Simulation summary

r2SCAN+rVV10 gives a free-standing (100) film of 6 cation layers cut from monoclinic (P21/c) HfO2 (with 1 NH3 taken up on each face per 27 Å² cell) (remark: not checked against measurements; sensitive to the arrangement of H; the k-mesh can miss a band edge) an electron affinity E_vac − EC (bulk EC, avg. of both faces) of 1.29 eV.